Simulation summary

crystal  case  functional  remark  absolute IR intensity A per cell (E-field perpendicular to the surface) [km/mol]
hydroxylated (101) face of α-cristobalite SiO2 with 4.9 OH nm⁻² present as single silanols  band of the rock of CH3 bonded to O (4 modes per cell) at the reacting site after the step O-Hf(OMe)3* → O-HfH(OMe)2* + H2C=O (earlier: Hf(OMe)4 monomer binds at O-H and loses OMe as MeOH), 1.6 nm² surface cell  r2SCAN+rVV10  not checked against measurements; the product may have lower forms  1.1